With r2SCAN+rVV10, we obtain for aniline adsorbed on α-cristobalite SiO2(101) with 4.9 OCH3 per nm² (coverage 0.61 per nm², intact) (remark: at best metastable, as a reacted form is lower in r2SCAN+rVV10) a Bader net charge on the adsorbed molecule or its fragments of 0.00 e and an adsorption-induced vacuum level shift of 0.48 eV.
With r²SCAN, we obtain for a complex of a titanium-for-magnesium substitution and hydrogen at an interstitial site (Ti_Mg–H_i) in MgO (charge 0, C3v symmetry, local vibrational mode: the highest of 2, mainly a stretch of Ti-H) a proportion of the vibrational mode's kinetic energy localised on the hydrogen of the defect of 0.98 and a tilt of the defect H atom's oscillation direction away from ⟨111⟩ of 4 degrees.
Calculations on a C atom (bonded to 3 F and C; one of 2 alike) of intact adsorbed hexafluoroacetylacetone (enol) on bare α-Al2O3(0001) (coverage 0.73 per nm²) with HSE06 ΔSCF on r2SCAN+rVV10 geometries (remark: not checked against measurements; at best metastable, as a reacted form is lower; a bond of the surface opens; less sure, as electrons probably drifted into a level that the hole pulls down) yield a core-level C 1s binding-energy shift relative to C bonded to 3 F and C in gaseous Hhfac, a mean over 2 such atoms of -0.89 eV.
Calculations on an adsorbed Ti monomer at a type-B step (triangular microfacet) on Ag(111) with r2SCAN+rVV10 (remark: the adatom is metastable, as it's lower once it enters or rearranges the surface) yield a nearest-neighbour distance to Ag at the foot of the step of 2.74 Å, a Bader net atomic charge at the bottom of the step of 1.06 e and a Hirshfeld local magnetic moment magnitude at the bottom of the step of 1.93 μB.
Calculations on interstitial H next to interstitial H in ZrSiO4 [I41/amd] (charge -1, spin 1/2, about C1 symmetry, nucleus: O with 1 Si at 1.61 Å and 2 Zr at 2.18 to 2.27 Å, 2.27 Å from the atom with the most spin) with HSE06 (remark: this charge is never the stable one) yield a ¹⁷O Fermi contact term of 4.33 MHz, a ¹⁷O dipolar hyperfine coupling T (A∥ = a_iso + 2T) of -1.87 MHz, a ¹⁷O C_Q of 3.18 MHz, an EFG asymmetry parameter η of 0.87, an atomic spin population (Voronoi partitioning) of 0.023 electrons and an atomic s spin population ρ_s (PAW sphere) of -0.001 electrons.
Calculations on antipolar orthorhombic (Pbca) ZrO2 with Zn on 3.12% of the cation sites and compensating vacancies on 1.56% of the O sites (clamped to the polar phase's (111) plane at +2% biaxial strain, in its own lowest orientation, one quasi-random Zr31ZnO63 cell) with r²SCAN (remark: not checked against measurements) yield a smallest of the three pseudocubic lattice parameters of 5.101 Å, a length of the middle pseudocubic axis of 5.142 Å and a largest of the three pseudocubic cell lengths of 5.320 Å.
With ωB97X-D3(BJ), we obtain for the product complex of the gas-phase reaction Mo(N(CH3)2)4 + SiH(NH2)3 → MoH(N(CH3)2)3 + Si(NH2)3(N(CH3)2) (singlet; second reactant: a molecular model of a hydride on nitride; surface modeled: silicon nitride) a Mo-N bond length (bond that breaks during the reaction) of 3.80 Å, a Mayer bond index of the Mo-N bond that the reaction cleaves of 0.00, a Si-H bond length (bond that breaks during the reaction) of 2.88 Å, a Mayer bond index of the Si-H bond that the reaction cleaves of 0.04, a Mo–H separation for the bond created by the reaction of 1.71 Å and a Mo-H Mayer bond order (bond formed by the reaction) of 0.93.
Calculations on a complex of a hafnium-for-aluminum substitution and a magnesium-for-aluminum substitution (Hf_Al–Mg_Al) in AlN (charge -1, spin 1/2, about Cs symmetry, nucleus: Al with 4 N at 1.89 to 1.93 Å, 2.98 Å from the atom with the most spin, mean of 2 alike) with HSE06 (remark: the isotropic part lacks core polarization) yield an isotropic hyperfine parameter a for ²⁷Al of 12.1 MHz and a ²⁷Al anisotropic hyperfine constant b (A∥ = a + 2b) of 7.98 MHz.
With r²SCAN, we obtain for a Zn atom (bonded to 4 O; 2.68 Å from the defect) at interstitial H (charge -1; as a hydroxyl; nearest metals In at 2.6 Å, Zn at 2.7 Å, In at 2.7 Å, Zn at 2.9 Å and Zn at 2.9 Å) in amorphous In-Zn oxide (In:Zn = 1:3) (remark: such values missed their lab check; a learned potential made the glass; it may ionize in a larger cell; metals trap two of the electrons, and in HSE06 such forms are almost never as stable as charge +1; includes a lasting rearrangement of the glass) a ⁶⁷Zn C_Q of 16.8 MHz and an EFG asymmetry parameter η of 0.57.
Calculations on F⁻-mediated splitting of Si(GeH3)(OH)2-GeH3 (SiGe model cluster) at its Si–Ge bond under aqueous conditions (6 further explicit waters, etchant at 1 mol/L, associative path) with ωB97M-V/SMD//B3LYP-D4 (remark: this method missed its lab check) yield a ΔG_RC relative to isolated reactants (T = 25 °C) of 5.7 kJ mol⁻¹, a first transition-state free energy referenced to the reactants at infinite separation (silicon–fluorine bond formation, 25 °C) of 28.7 kJ mol⁻¹, a Gibbs energy change from the separated reactants to the first intermediate (adduct) at 25 °C of 13.0 kJ mol⁻¹, a Gibbs energy of the Si–Ge cleavage transition state (TS2) at 25 °C measured from the reactants at infinite separation of 23.5 kJ mol⁻¹, a G(INT2) − G(separated reactants) at 25 °C (bond broken, new group on the center) of 0.8 kJ mol⁻¹ and a Gibbs free energy of TS3 (H transfer) relative to the separated reactants at 25 °C of 8.2 kJ mol⁻¹.
With ωB97M-V//r2SCAN+rVV10, we obtain for the reaction Y* + 3 F* + 2 HBr(g) → Y vacancy + YFBr2(g) + 2 HF(g) at a top Y atom (originally bonded to 8 F) on YF3(010) (1.66 nm² cell) (remark: r2SCAN+rVV10 missed its lab check on which materials etch) a net reaction energy per atom removed of 6.59 eV.
Calculations on the reaction Ir(hfac)(CO)2* → Ir(hfac)(CO)* + CO* on Ir(211) precovered with 5.5 CH3 per nm² (1.82 nm² cell, hfac: hexafluoroacetylacetonate) with harmonic transition-state theory on rev-vdW-DF2 (remark: this method missed its lab check on clean surfaces' barriers; the saddle has no imaginary mode on a rigid slab; may be too fast, as any rise to the separated fragments isn't counted) yield a log10(k_1/s⁻¹), forward step, T = 200 °C of 12.5, a log10(k_1/s⁻¹), forward step, T = 300 °C of 12.5, a log10(k_1/s⁻¹), forward step, T = 400 °C of 12.5 and a log10 of the reactive sticking coefficient at 300 °C, neglecting site blocking by the layer of 0.0.